{"formula": "amorphous In-Zn oxide (In:Zn = 5:1)", "case": "O atom (bonded to 2 In and 1 Zn; to 2 In and 2 Zn without the defect; 2.58 Å from the defect) at an O vacancy with one H 2.1 Å away (charge -1; as H on metal; the missing O was bonded to 3 In; the metals nearest to the vacant site are In at 1.7 Å, In at 1.8 Å, In at 2.2 Å, In at 3.6 Å and In at 3.9 Å)", "xc": "LAK on r²SCAN geometries", "remark": "such values missed their lab check; a learned potential made the glass; the structure isn't a minimum in HSE06; metals trap two of the electrons, and in HSE06 such forms are almost never as stable as charge +1", "¹⁷O quadrupole coupling constant (C_Q) [MHz]": 4.87}
{"formula": "cubic gallium arsenide", "case": "Sn-H pair (Sn(Ga)–Hᵢ), charge +1, spin 1/2, about C3v symmetry, nucleus: Sn with 4 As at 2.60 to 2.95 Å, part of the defect and with the most spin", "xc": "PBEsol on HSE06 geometries", "remark": "this charge is never the stable one", "local spin population from Voronoi analysis [electrons]": 0.253}
{"formula": "interstitial H near the interface of Si3N4 on Si(001)", "case": "1.5 Å into the amorphous Si3N4 from interface 2, bonded to 1 N at charge +1, bonded to 1 Si at charge -1", "xc": "HISS", "remark": "one site in one model; one charge is only metastable; the H stays a proton, with its electrons on the stack's own atoms; the same calculation in HSE06 missed its lab check", "(+1/0) charge transition level above the Si VBM [eV]": 2.20}
{"formula": "a-In–Ga–Zn–O with cation ratio In:Ga:Zn = 1:2:1", "case": "O atom (bonded to 2 Ga and 2 Zn; 3.49 Å from the defect) at an O vacancy holding one H (charge +1; as H on metal; the missing O was bonded to 2 Ga and 1 Zn; nearest metals Ga at 1.6 Å, Zn at 2.6 Å, Ga at 2.7 Å, Ga at 2.9 Å and Ga at 3.1 Å)", "xc": "r²SCAN", "remark": "such values missed their lab check; a learned potential made the glass", "¹⁷O quadrupole coupling constant (C_Q) [MHz]": -3.27, "electric-field-gradient (EFG) asymmetry η": 0.28}
{"formula": "MeCpH adsorbed on Si-terminated HfSi(210) (axes b < c < a)", "case": "MeCpH: 1-methylcyclopentadiene", "xc": "rev-vdW-DF2", "change in zero-point energy upon adsorption [eV]": 0.01, "total net Bader charge summed over the adsorbate atoms [e]": -1.08, "work function change upon adsorption at one adsorbate per 1.07 nm² [eV]": -0.63, "top harmonic vibrational frequency of the adsorbed species [cm^-1]": 3076}
{"formula": "alpha-Al2O3", "sg": "R-3c", "case": "In on Al's site, net spin 1 μB at charge +1 and 0 μB at charge 0", "xc": "r²SCAN", "remark": "one charge would lose its carrier to a band; depends on the cell's size; from an extrapolated curve; such values missed their lab check", "Franck–Condon shift d_FC in charge state +1, from the geometry of charge state 0 [eV]": 0.44, "Huang–Rhys factor S for relaxation in charge state +1 from the geometry of charge state 0": 4.6}
{"formula": "Ga/P co-substituted Pca2₁ Hf₀.₅Zr₀.₅O₂ (Ga on 3.12% of cation sites, P on 3.12% of cation sites)", "case": "cell and ions relaxed to zero stress, single Hf₁₅Zr₁₅GaPO₆₄ SQS cell", "xc": "r²SCAN", "remark": "not checked against measurements", "K_VRH [GPa]": 186, "Hill shear modulus, G_H [GPa]": 93}
{"formula": "Rh(CH2CHCHCH2)Cp adsorbed on Rh(100)", "xc": "detailed balance with unit sticking on RPBE//rev-vdW-DF2", "remark": "the same calculation in rev-vdW-DF2 missed its lab check on binding energies; an adsorbate's ring lies on the surface, and has nearly left its metal", "log10 of the rate constant for desorption in s⁻¹ at 200 °C": 3.8, "log10 of the rate constant for desorption in s⁻¹ at 300 °C": 6.3, "log10 of the rate constant for desorption in s⁻¹ at 400 °C": 8.0}
{"formula": "reduced-density amorphous InGaZnO₄ (ρ = 5.53 g cm⁻³)", "case": "metal with a share of the trapped electrons at an O vacancy (charge 0)", "xc": "r²SCAN", "remark": "such values missed their lab check, which had only other elements; a learned potential made the glass; some sites may ionize in a larger cell; some sites include a lasting rearrangement of the glass", "mean absolute ¹¹⁵In NQCC (C_Q) for the 3 sites with 5 O in the first coordination shell [MHz]": 226}
{"formula": "reaction Ir(C2H4)2(acac)* → Ir(C2H4)(acac)* + C2H4* on Ir(111) precovered with 7.4 Si per nm²", "case": "1.61 nm² cell, acac: acetylacetonate", "xc": "r²SCAN+rVV10//rev-vdW-DF2", "remark": "the same calculation in rev-vdW-DF2 missed its lab check on clean surfaces' barriers; the surface itself rearranges", "E_TS − E_IS, with the adsorbed reactant as initial state [eV]": 1.07, "transition-state energy relative to the gas-phase reactant [eV]": -2.80}
{"formula": "rutile titanium dioxide", "case": "Hg substitutional on Ti (HgTi), net magnetization 0 μB (q = 0), 1 μB (q = -1), metastable geometry for q = 0", "xc": "HISS", "remark": "one charge is never the lowest (negative U); depends on the cell's size; such values missed their lab check", "emission linewidth at 0 K for electron capture by the 0 charge state [eV]": 0.68}
{"formula": "amorphous Al2O3 between TaN(001) electrodes", "case": "model's 25 Ta atoms bonded to six N in the electrode in a stack", "xc": "PBEsol on r²SCAN geometries", "remark": "atoms' shifts narrowly missed their lab check; one small model of the interface; the stack has a lower, rebuilt form", "mean Ta 4f binding energy minus its electrode-interior mean in the initial-state picture [eV]": -0.08, "lowest tantalum 4f core-level binding-energy shift (initial state) from the average over the interior of the electrode [eV]": -0.48, "maximum initial-state Ta 4f binding energy minus the mean value inside the electrode [eV]": 0.33}
{"formula": "amorphous Ga-Zn oxide (Ga:Zn = 2:1)", "case": "Ga atom (bonded to 5 O at 1.87 to 2.08 Å), defect-free, quenched sample 5", "xc": "r²SCAN", "remark": "such values missed their lab check; a learned potential made the glass", "⁷¹Ga QCC (C_Q) [MHz]": -19.6, "electric-field-gradient (EFG) asymmetry η": 0.57}
{"formula": "bare InP(110)", "case": "reaction WF6 → WF5* + F* (dissociative adsorption), 1.47 nm² cell", "xc": "r²SCAN+rVV10", "zero-point energy correction to the activation energy from the adsorbed state [eV]": -0.03, "ZPE contribution to the saddle-point energy relative to the separated reactants [eV]": 0.00, "zero-point correction to E_ads before reaction [eV]": 0.02, "zero-point vibrational contribution to the energy of reaction, with the separated reactants as the zero of energy and the product as the final state [eV]": -0.03}
{"formula": "bare In0.5Ga0.5As(110)", "case": "C atom (bonded to 3 H and Si; one of 3 alike) of intact adsorbed SiMe3(NMe2), coverage 0.69 per nm²", "xc": "PBEsol ΔSCF on r²SCAN+rVV10 geometries", "remark": "not checked against measurements; the alloy is an ordered stand-in", "C 1s CLS (reference: C bonded to 3 H and 1 Si in gaseous TMSDMA) [eV]": -0.28}
{"formula": "TaN", "sg": "P-6m2", "case": "S migration by the interstitial mechanism, at rest S takes a site of N and pushes that atom out", "xc": "PBEsol on rescaled r²SCAN geometries", "remark": "not checked against measurements; the small cell strains the interstitial, raising its energy; the small cell strains the saddle, raising its energy; a lower path may have been missed", "E_m (3D diffusion, without ZPE) [eV]": 6.07, "energy barrier to diffusion in 3D with zero-point vibrational energy from r2SCAN [eV]": 6.07}
{"formula": "PtAl", "sg": "P2₁3, no. 198", "case": "freestanding 0.73-nm-thick (100)-oriented thin film, 6-atomic-layer slab, both sides Al/Pt-terminated and cleaved 0.92 Å above the next Al/Pt plane, top side covered by an ordered N overlayer (4.2 atoms nm⁻²), at 300 K, current parallel to the less conductive in-plane <100> axis", "xc": "RPBE on rescaled r²SCAN geometries", "remark": "not checked against measurements", "ballistic electrical conductance per unit width with a rigid -0.2 eV shift of the Fermi level [G₀/nm]": 2.78, "ballistic electrical conductance per unit width with a rigid -0.1 eV shift of the Fermi level [G₀/nm]": 2.52, "ballistic electrical conductance per unit width with a rigid +0.1 eV shift of the Fermi level [G₀/nm]": 3.36, "ballistic electrical conductance per unit width with a rigid +0.2 eV shift of the Fermi level [G₀/nm]": 2.88}
{"formula": "OH-terminated α-cristobalite SiO₂(101), 4.9 single SiOH/nm²", "case": "reaction O-VCl3* + H2O → O-VCl2(OH)* + HCl (co-reactant's ligand exchange; following O-H* + VCl4 → O-VCl3* + HCl; the grafted V is bonded to one O and one OH of the surface), periodic surface cell, 1.63 nm²", "xc": "transition-state theory on HSE06-D3(BJ)//r²SCAN+rVV10 with a ωB97M-V cluster correction", "remark": "r2SCAN+rVV10 missed its lab check on barriers; the products lie above the transition state", "base-10 logarithm of the rate constant (s⁻¹) at 400 °C, with the adsorbed state as the initial state": 6.8}
{"formula": "copper dialuminide", "sg": "I4/mcm, no. 140", "case": "Sc diffusion via vacancies, substituting for Al, as a complex with a vacant Al site", "xc": "r²SCAN", "QTAIM (Bader) net atomic charge of Sc at the saddle point [e]": 1.44, "μ(Sc) at the transition state [μ_B]": 0, "V_rel (saddle point) [Å3]": 1.5, "d_min(Sc-Cu) at the TS [Å]": 2.73, "d_min(Sc-Al) at the TS [Å]": 2.88}
{"formula": "non-crystalline Ga-Zn oxide of metal composition Ga:Zn = 1:1", "case": "Ga atom (bonded to 4 O; 3.25 Å from the defect) at interstitial H (charge -1; as H on metal; nearest metals Zn at 1.6 Å, Zn at 1.7 Å, Ga at 2.8 Å, Ga at 3.3 Å and Zn at 3.4 Å)", "xc": "r²SCAN", "remark": "not checked against measurements; a learned potential made the glass; usually not the lowest form at this charge; includes a lasting rearrangement of the glass; without the cell's charged background, about 0.2 eV higher per unit of positive charge; with the core hole its sign may differ", "Ga 1s XPS binding energy shift (initial-state approximation) referenced to the mean of all Ga sites in the defect-free film [eV]": -0.38, "initial-state contribution to the Ga 1s binding energy shift, referenced to the same atom with no defect present [eV]": -0.17}
{"formula": "the second transition state in the aqueous cleavage of the Ge-N bond of GeF3-NHGe(OH)3 (a cluster model of the oxidised surface of a nitride of Ge) by OH⁻", "case": "3 further explicit waters, etchant at 1 mol/L, associative path; at this point: 2 H transfers", "xc": "ωB97M-V/SMD//B3LYP-D4", "Ge(central)–N(leaving) Wiberg index": 0.84, "intrinsic atomic orbital partial charge on the central germanium atom [e]": 1.82, "partial charge on the leaving nitrogen from intrinsic atomic orbital analysis [e]": -1.10}
{"formula": "As dangling bond (backed by two Ga and one As) with O in place of the As near the interface of Al2O3 on As-terminated GaAs(001)", "case": "bottom As-terminated (001) GaAs/Al₂O₃ interface #2, site 1.2 Å into GaAs", "xc": "r²SCAN", "remark": "one site in one model; not checked against measurements", "passivation reaction energy (negative if exothermic) exchanging atoms with O2 molecules and grey As (Fermi level at mid-gap of GaAs) [eV]": -0.90}
{"formula": "adatom-reconstructed clean Ge(111)-2×2", "case": "reaction Si3H8(g) → Si2H5* + SiH3* (dissociative adsorption; Si2H5 goes to the Ge rest atom and SiH3 to the Ge adatom) at an adatom and the nearest rest atom (bare Ge and bare Ge), periodic surface cell, 1.66 nm²", "xc": "r²SCAN+rVV10", "length of the shorter of the two newly formed Si–Ge bonds in the product [Å]": 2.39, "r(Si-Ge) of the longer of the two newly formed bonds in the final state [Å]": 2.40}
{"formula": "solid Fe(C8H12ISi)2 (C8H12ISi has SMILES C[Si](C)(C)[c-]1ccc(I)c1)", "case": "molecular crystal, space group P21/c, 4 formula units per primitive cell", "xc": "r²SCAN-D4//rev-vdW-DF2", "remark": "the same calculation in rev-vdW-DF2 missed its lab check on differences between like compounds", "electronic energy change on sublimation (no vibrational terms) [kJ mol⁻¹]": 108.9, "subl. enthalpy (298 K, ΔE_static − 2RT approximation) [kJ mol⁻¹]": 104.0, "static sublimation energy (D4 dispersion term only) [kJ mol⁻¹]": 78.1}